Computed values

As measured, unstrained SiC (3C, F-43m) has a band gap of 2.36 eV (300 K). According to HSEsol, 3C-silicon carbide in F4̄3m, No. 216 (ε_biax = +1% in the (001) plane, all other strains zero) has a calculated band gap of 2.09 eV.